{"compound": "HfO2", "space_group": "Pca21", "system": "Si on Hf's site next to Ta on Hf's site, charge -2, spin 1/2, about C1 symmetry, nucleus: Ta with 7 O at 1.99 to 2.34 Å, part of the defect and with the most spin", "method": "DFT-HSE06", "remark": "transition-metal guests' couplings missed their lab check; much of the isotropic part may be the PAW potential's error; the PAW potential made test molecules' isotropic parts too large; the electron may be partly the host's own; the orbital term is left out, and may be large; the isotropic part lacks core polarization; in a test radical the isotropic part was over 25% off the all-electron value", "Fermi contact term of the ¹⁸¹Ta hyperfine coupling [MHz]": -483}
{"compound": "monoclinic ZrO2", "space_group": "P21/c", "system": "Ga on Zr's site next to Ta on Zr's site, charge +1, spin 1/2, about C1 symmetry, nucleus: Ta with 7 O at 1.95 to 2.26 Å, part of the defect, 4.1 Å from the atom with the most spin", "method": "DFT-HSE06", "remark": "transition-metal guests' couplings missed their lab check; a lower, rearranged state exists; the PAW potential made test molecules' isotropic parts too large; the isotropic part lacks core polarization; in a test radical the isotropic part was over 25% off the all-electron value", "Fermi contact term of the ¹⁸¹Ta hyperfine coupling [MHz]": 0.78}
{"compound": "zincblende gallium arsenide", "space_group": "F-43m", "system": "Ta at an interstitial site, charge +1, spin 1, about C3v symmetry, nucleus: Ta with 4 Ga at 2.52 to 2.70 Å and 6 As at 2.83 to 2.89 Å, part of the defect and with the most spin", "method": "DD-PBE0 on HSE06 geometries", "remark": "transition-metal guests' couplings missed their lab check; much of the isotropic part may be the PAW potential's error; the PAW potential made test molecules' isotropic parts too large; the orbital term is left out, and may be large; the isotropic part lacks core polarization", "Fermi contact term of the ¹⁸¹Ta hyperfine coupling [MHz]": -180}